{"formula": "antipolar orthorhombic (Pbca) ZrO2 co-doped with 6.25 cat.% Y and 6.25 cat.% Nb", "case": "clamped to the polar phase's (001) plane at +2% biaxial strain, in its own lowest orientation, one quasi-random Zr28Y2Nb2O64 cell", "xc": "GGA-PBEsol", "remark": "not checked against measurements", "pseudocubic lattice parameter, shortest axis [angstrom]": 4.946, "intermediate pseudocubic lattice parameter [angstrom]": 5.160, "length of the longest pseudocubic cell edge [angstrom]": 5.367}
{"formula": "HfO2 + 6.25 at.% Pr (cation basis), orthorhombic Pbca, antipolar, with 1.56% of O sites empty to balance the dopant charge", "case": "stress-free, one quasi-random Hf30Pr2O63 cell", "xc": "DFT-LDA", "remark": "not checked against measurements", "pseudocubic lattice parameter, shortest axis [angstrom]": 4.993, "intermediate pseudocubic lattice parameter [angstrom]": 5.040, "length of the longest pseudocubic cell edge [angstrom]": 5.199}
{"formula": "carbon-doped Hf0.5Zr0.5O2, monoclinic P21/c polymorph, 3.12% anion-site substitution, 3.12% of O sites vacant as compensation", "case": "stress-free, one quasi-random Hf16Zr16C2O60 cell", "xc": "GGA-PBEsol", "remark": "not checked against measurements", "pseudocubic lattice parameter, shortest axis [angstrom]": 5.124, "intermediate pseudocubic lattice parameter [angstrom]": 5.200, "length of the longest pseudocubic cell edge [angstrom]": 5.294}
{"formula": "monoclinic (P21/c) Hf0.25Zr0.75O2 with Gd on 6.25% of the cation sites and compensating vacancies on 1.56% of the O sites", "case": "stress-free, one quasi-random Zr23Hf7Gd2O63 cell", "xc": "GGA-PBEsol", "remark": "not checked against measurements", "pseudocubic lattice parameter, shortest axis [angstrom]": 5.161, "intermediate pseudocubic lattice parameter [angstrom]": 5.211, "length of the longest pseudocubic cell edge [angstrom]": 5.321}